DFT results

At the rev-vdW-DF2//PBE0-D3(BJ) level, the gas-phase reaction Al(CH3CH(CH3)O)I2 → AlHI2 + CH3C(CH3)O (remark: not checked against measurements) shows a reaction enthalpy at 298 K of 166.4 kJ/mol.